First-principles data

Formula  Theory  Remark  0 K thermochemical threshold energy [eV]
gas-phase dissociative ionization e⁻ + GeF4(SMe2) → GeF3(SMe2)⁺ + F + 2 e⁻  r2SCAN-D4//ωB97X-D3(BJ)  not checked against measurements  11.83